Calculated properties

* tetragonal WSi2 (I4/mmm, no. 139), Cd at the W position, element-rich limits at μ_i = μ_i(pure element) or where a vacancy formation energy reaches zero, other compounds neglected: RPBE on r2SCAN geometries (remark: not checked against measurements; may not be converged with the cell's size) dissolution energy of Cd from bulk Cd (W-rich) 4.67 eV, dissolution energy of Cd from bulk Cd (Si-rich) 3.76 eV
* orthorhombic Ni2Si (Pnma, no. 62), Re interstitial: PBEsol on r2SCAN geometries (remark: not checked against measurements; it pushes an atom of Ni off its site) E_sol(Re) vs. bulk Re 4.10 eV
* NbAl3 (I4/mmm), Y on Al's site, the lowest of the inequivalent sites, rich limits set by the pure elements or spontaneous vacancies, ignoring other compounds: PBEsol on r2SCAN geometries (remark: not checked against measurements) dissolution energy of Y from bulk Y (Nb-rich) 1.09 eV, dissolution energy of Y from bulk Y (Al-rich) 1.66 eV
* an extra Ni atom in borophosphosilicate glass with three B and two P to 14 Si, charge 0, mean over cells' lowest sites: HSE06 on r2SCAN geometries (remark: not checked against measurements; the glass is a bond-switching model) solution energy relative to a free nickel atom -1.38 eV
* orthorhombic ZrSi2 (Cmcm, no. 63), B interstitial, kick-out geometry (lowest energy), B in the Si site with the ejected Si nearby, 3 Si neighbours of B, host Si moved off lattice positions, B source B2H6, by-product H2: r²SCAN (remark: not checked against measurements) energy of solution ΔE_sol (ZPE not included) 2.57 eV, solution energy E_sol including zero-point energy 2.21 eV
* NbSi2 (P6222), Ta on Nb's site: RPBE on r2SCAN geometries (remark: not checked against measurements) dissolution energy of Ta with elemental bulk Ta and Nb as reference states 0.23 eV
* cubic AuAl2 (Fm-3m, no. 225), Ni at the Au position, element-rich limits at μ_i = μ_i(pure element) or where a vacancy formation energy reaches zero, other compounds neglected: PBEsol on r2SCAN geometries (remark: not checked against measurements) dissolution energy of Ni from bulk Ni (Au-rich) -0.04 eV, dissolution energy of Ni from bulk Ni (Al-rich) -1.40 eV
* interstitially incorporated K in amorphous W4N, largest interstitial voids as initial sites, relaxed, arithmetic mean over sites: RPBE on r2SCAN geometries (remark: not checked against measurements; a learned potential made the glass) incorporation energy with respect to bulk K 4.47 eV
* amorphous GeS2, one Kr atom, at one cell's lowest site, centred 2.97 Å from the nearest atom of the undisturbed glass, closest contact Kr to S 3.50 Å: rev-vdW-DF2 on r2SCAN+rVV10 geometries (remark: not checked against measurements; a learned potential made the glass) gas insertion energy E_ins (w.r.t. the free gas, negative for binding) -0.04 eV
* Co (P63/mmc), interstitial C, ferromagnetic, most stable site, C next to 6 Co, C taken from diamond: RPBE (remark: this method missed its lab check on heats of solution) energy of solution ΔE_sol (ZPE not included) 0.74 eV
* cubic TiN (Fm-3m, no. 225), P trapped at a vacancy of Ti, P adjacent to 3 N, relative to the defect-free crystal and gas-phase P2, pure Ti as reservoir for the removed Ti: r²SCAN (remark: not checked against measurements) energy of solution ΔE_sol (ZPE not included) 5.40 eV, solution energy E_sol including zero-point energy 5.44 eV
* interstitial Sn solute atom in amorphous Si:H with c_H = 10 at.%, charge +2, Fermi level at the gap centre, ⟨lowest-energy site⟩ averaged over the simulation cells: PBEsol on r2SCAN geometries (remark: not checked against measurements; a learned potential made the glass; the glass settled further in some cells) incorporation energy with respect to bulk Sn 0.82 eV, solution energy relative to a free tin atom -2.75 eV
* additional Ni atom in carbon-doped oxide (SiCOH) with one methyl per Si atom, charge +1, Fermi level at the gap centre, ⟨lowest-energy site⟩ averaged over the simulation cells: HSE06 on r2SCAN geometries (remark: not checked against measurements; the glass is a bond-switching model) solution energy relative to a free nickel atom -1.73 eV
* tetragonal Nb4N3 (I4/mmm, no. 139), O trapped at a vacancy of Nb, the lowest of the inequivalent Nb sites, O next to 5 Nb, host N displaced off the lattice sites, including the vacancy's formation, O taken from H2O with release of H2, removed Nb referred to the pure element: r²SCAN (remark: not checked against measurements) energy of solution ΔE_sol (ZPE not included) 0.06 eV, solution energy E_sol including zero-point energy -0.17 eV
* single Ni impurity in porous organosilicate glass (SiCOH) with methyl groups numbering two-thirds of the Si atoms, charge state 0, averaged over the lowest-energy site in each cell: PBEsol on r2SCAN geometries (remark: not checked against measurements; the glass is a bond-switching model) incorporation energy with respect to bulk Ni 2.91 eV, solution energy relative to a free nickel atom -2.55 eV
* cubic RhAl (Pm-3m, no. 221), Mn at the Al position, element-rich limits at μ_i = μ_i(pure element) or where a vacancy formation energy reaches zero, other compounds neglected: r²SCAN (remark: not checked against measurements) dissolution energy of Mn from bulk Mn (Rh-rich) -1.21 eV, dissolution energy of Mn from bulk Mn (Al-rich) 0.58 eV